First-principles data

When a Ru atom (bonded to 4 O) of intact adsorbed RuO4 on (0001) face of ruthenium with 25% of its hcp hollows filled by oxygen in a 2×2 superstructure (adsorbate coverage of 0.99 per nm²) is calculated with r²SCAN on r²SCAN+rVV10 geometries (remark: partly dissociated, with a bond stretched by over 18%; at best metastable, as a reacted form is lower), the net Bader charge of the ruthenium atom in the ground state is 1.58 e, the Bader charge of Ru with the core hole (hole charge included) is 1.18 e and the extra electrons in the adsorbate's Bader volumes with the core hole relative to the ground state (overestimate of charge transfer) is 1.05.